At the DFT-r2SCAN level, Pt in the symmetric tilt Σ3(112)/[1-10] GB of fcc Rh (solute swapped for a Rh atom 3.6 Å from the plane of the boundary, one per 0.71 nm² of boundary area) (remark: this method missed its lab check) shows an energy change on moving the solute from a substitutional site in bulk Rh to the segregation site of 0.00 eV. According to DFT-r2SCAN, Ta at the coincidence interface of Rh(111) with β-Si3N4(0001) (substituting on the most compressed Rh site, one solute atom per 1.56 nm², matched at 25:3 surface cells, rotated by 30°, Si3N4 strained by 2% and 2%) (remark: not checked against measurements; an idealized interface, with no sites tried inside the Si3N4) has an energy change on moving the solute from a substitutional site in bulk Rh to the segregation site of -0.13 eV.